Simulation summary

C4H7I2NS2 (space group Cc) (+2.4% uniaxial strain along [010], other dimensions held) was studied in hybrid DFT (HSE06), where its calculated band gap equals 3.2 eV.
InTaO4 (indium orthotantalate) (space group P1) was studied in hybrid DFT (HSE06), where its calculated band gap equals 4.6 eV.